Simulation summary

amorphous SiO2 with 4.1 OH per nm², band of the symmetric Si-C stretch of CH3 bonded to Si (mixed with the motion of the slab's own bonds; one mode per cell) at the reacting site after the step O-H* + SiMe3(OEt) → O-SiMe3* + EtOH, 1.5 nm² cell by rev-vdW-DF2 (remark: one small patch, and a learned potential made the glass; the product may have lower forms) → mean length of the bonds involved in the stretch 1.867 angstrom
clean Ru(0001), band of the Ru-N stretch of NH bonded to C and Ru (one mode per cell) at the reacting site after the step aniline → NHPh* + H* (aniline dissociates at a bond to H), 1.0 nm² supercell by r2SCAN+rVV10 (remark: the product may have lower forms) → mean length of the bonds involved in the stretch 2.132 angstrom, longitudinal Cartesian force constant between the bonded atoms 5.9 eV/Å², assigned motion's contribution to the vibrational band 57 %
hydroxylated (-111) surface of monoclinic HfO2 with 2.3 terminal OH/nm² and 2.3 bridging OH/nm², band of the Zn-C stretch of CH2 bonded to C and Zn (one mode per cell) at the reacting site after the step O-H* + ZnEt2 → O-ZnEt* + C2H6, 1.3 nm² supercell by rev-vdW-DF2 (remark: the product may have lower forms) → mean length of the bonds involved in the stretch 1.949 angstrom
otherwise H-covered Si(110), band of the Si-Si stretch of SiH3 bonded to Si (mixed with the motion of the slab's own bonds; one mode per cell) at the reacting site before the step SiH3* → SiH* + H2(g) (at two bonded surface atoms (Si-SiH3 and Si-H)), 1.3 nm² cell by DFT-PBEsol → mean length of the bonds involved in the stretch 2.357 angstrom
(0001) face of beta-Si3N4 carrying 6.0 NH2 sites and 6.0 NH sites per nm², band of the symmetric N-H stretch of NH2 bonded to Si (2 modes per cell) at the reacting site after the step N-MoF5* + NH3 → N-MoF4(NH2)* + HF (earlier: MoF6 binds at N-H and loses F as HF; one surface proton had also moved), 1.5 nm² supercell by DFT-PBEsol (remark: the product may have lower forms) → mean length of the bonds involved in the stretch 1.022 angstrom
hydroxylated alpha-Al2O3 (0001) carrying 15.3 × 10¹⁴ bridging OH/cm², band of the C-H stretch of CH bonded to two C and Hf (the lower in wavenumber of 2 such; one mode per cell) at the reacting site after the step O-H* + Hf(MeCp)2Me(OMe) → O-Hf(MeCp)2(OMe)* + CH4, 1.4 nm² supercell by DFT-PBEsol (remark: the product may have lower forms) → mean length of the bonds involved in the stretch 1.101 angstrom
hydroxylated MgO(111), with 13.1 bridging OH per nm², band of the symmetric C-H stretch of CH3 bonded to Si (3 modes per cell) at the reacting site after the step O-H* + SiMe3(NMe2) → O-SiMe3* + HNMe2, 0.9 nm² supercell by rev-vdW-DF2 (remark: the product may have lower forms) → mean length of the bonds involved in the stretch 1.104 angstrom